DFT results

Crystal, Symmetry, System, Method, Remark, Result, lab value
tetragonal W2NbGe2 (tungsten niobium germanide), P4/mbm, -, MS1, -, "near-Fermi-level density of states (DOS, window half-width ≈ 0.2 eV) 0.739 states/eV per atom", -
tetragonal Ru-Co-Ni-Al compound Ru2CoNiAl4, P4mm, constrained to the Ru2PtNiAl4 lattice, DFT-LDA, -, "near-Fermi-level density of states (DOS, window half-width ≈ 0.2 eV) 0.621 states/eV per atom", -
rock-salt yttrium monoselenide, -, -, SCAN, -, "near-Fermi-level density of states (DOS, window half-width ≈ 0.2 eV) 0.490 states/eV per atom; average electron speed at the Fermi level 8.563 10⁵ m/s", -
tetragonal In-Nb-Pt compound InNbPt2, P4/mmm, -, r²SCAN, -, "near-Fermi-level density of states (DOS, window half-width ≈ 0.2 eV) 0.666 states/eV per atom", -
orthorhombic V-Cu compound V2Cu, Fmmm, "(001) in-plane biaxial strain of +2.4%, no out-of-plane cell relaxation", r²SCAN, "doubtful: the k-mesh, or the interpolation on it, may be too coarse", "near-Fermi-level density of states (DOS, window half-width ≈ 0.2 eV) 0.826 states/eV per atom", -
orthorhombic Mg-Sn compound Mg4Sn3, Immm, "[100], [010] shear strain component = +5.4%", optB88-vdW, -, "near-Fermi-level density of states (DOS, window half-width ≈ 0.2 eV) 0.411 states/eV per atom; strain energy E_s 2.367 meV/atom; shear stress 0.592 GPa", -
cubic Co-Cu compound Co7Cu, Fm-3m, -, revTPSS, -, "near-Fermi-level density of states (DOS, window half-width ≈ 0.2 eV) 1.116 states/eV per atom; spin polarization near the Fermi level -76.21 %; highest spin magnetic moment among all atomic sites 1.729 μ_B", -
orthorhombic Sr-Au-Cu compound Sr4AuCu3, Pmm2, -, DFT-LDA, -, "near-Fermi-level density of states (DOS, window half-width ≈ 0.2 eV) 0.521 states/eV per atom", -
full-Heusler MnCo2Si, -, -, GGA-PBEsol, -, "near-Fermi-level density of states (DOS, window half-width ≈ 0.2 eV) 0.297 states/eV per atom; average electron speed at the Fermi level 5.254 10⁵ m/s; spin polarization near the Fermi level 98.42 %; highest spin magnetic moment among all atomic sites 2.838 μ_B", "ordered moment 3.6 μB (L21, for Mn)"
trigonal MoIr3Si5 (molybdenum iridium silicide), P3m1, -, HSE, -, "near-Fermi-level density of states (DOS, window half-width ≈ 0.2 eV) 0.100 states/eV per atom; Hill shear modulus 65.52 GPa; Young's modulus (Voigt–Reuss–Hill average) 178.8 GPa; C11 321.4 GPa; C12 183.0 GPa; C13 151.9 GPa", -
Co2PtAl3, P4/mmm, -, HSE, -, "near-Fermi-level density of states (DOS, window half-width ≈ 0.2 eV) 0.156 states/eV per atom", -
orthorhombic Rh-Cu-Al compound RhCu2Al4, Cmmm, -, r²SCAN, -, "near-Fermi-level density of states (DOS, window half-width ≈ 0.2 eV) 0.234 states/eV per atom; Hill shear modulus 90.46 GPa; Young's modulus (Voigt–Reuss–Hill average) 223.7 GPa; VRH Poisson's ratio 0.236; aggregate compressional wave velocity V_P 6.827 km s⁻¹; transverse sound velocity v_t of the polycrystalline aggregate 4.010 km s⁻¹", -
MgSc2Ir, P4/mmm, -, r²SCAN, -, "near-Fermi-level density of states (DOS, window half-width ≈ 0.2 eV) 0.534 states/eV per atom; average electron speed at the Fermi level 4.349 10⁵ m/s", -
VTi2C2, P63/mmc, -, GGA-PBEsol, -, "near-Fermi-level density of states (DOS, window half-width ≈ 0.2 eV) 0.485 states/eV per atom", -
trigonal Ni4In3Sn2Sb (nickel indium tin antimonide), P3m1, -1.2% (0001) biaxial strain, r²SCAN, -, "near-Fermi-level density of states (DOS, window half-width ≈ 0.2 eV) 0.360 states/eV per atom; strain energy E_s 2.612 meV/atom; average in-plane stress (σ_xx + σ_yy)/2 (tensile > 0) -1.892 GPa", -
orthorhombic Ir-Ag-Cu compound Ir4AgCu, Amm2, +2.4% strain applied along the [010] axis, vdW-DF2, -, "near-Fermi-level density of states (DOS, window half-width ≈ 0.2 eV) 1.284 states/eV per atom", -
triclinic barium monogermanide, P-1, -, HSE, -, "near-Fermi-level density of states (DOS, window half-width ≈ 0.2 eV) 0.414 states/eV per atom", -
Co4PdCu, P-6, -, HSE, "doubtful: the cells may be in different spin or electronic states, so their differences needn't come from the stated change", "near-Fermi-level density of states (DOS, window half-width ≈ 0.2 eV) 0.373 states/eV per atom; spin polarization near the Fermi level -29.25 %; highest spin magnetic moment among all atomic sites 2.205 μ_B", -
monoclinic bismuth monosulfide, C2/m, -, r2SCAN+D3(BJ), -, "near-Fermi-level density of states (DOS, window half-width ≈ 0.2 eV) 0.140 states/eV per atom", -
trigonal Ti3S4Te2, P-3m1, -, sX-LDA, -, "near-Fermi-level density of states (DOS, window half-width ≈ 0.2 eV) 0.222 states/eV per atom", -
tetragonal Ta-Nb compound Ta2Nb3, I4/mmm, constrained to the Ta2Mo3 lattice, mBEEF, -, "near-Fermi-level density of states (DOS, window half-width ≈ 0.2 eV) 1.286 states/eV per atom", -
tetragonal Sr2HfTiSe6 (strontium hafnium titanium selenide), P4mm, -, r²SCAN, -, "near-Fermi-level density of states (DOS, window half-width ≈ 0.2 eV) 0.141 states/eV per atom", -
hexagonal SrAuAs (strontium gold arsenide), P-6m2, -1.2% (0001) biaxial strain, HSE03+SOC, -, "near-Fermi-level density of states (DOS, window half-width ≈ 0.2 eV) 0.203 states/eV per atom; average electron speed at the Fermi level 4.122 10⁵ m/s; strain energy E_s 4.530 meV/atom; average in-plane stress (σ_xx + σ_yy)/2 (tensile > 0) -2.412 GPa", -
orthorhombic Nb-Ni compound NbNi, Pmma, +2.4% strain applied along the [001] axis, HSE, -, "near-Fermi-level density of states (DOS, window half-width ≈ 0.2 eV) 0.624 states/eV per atom", -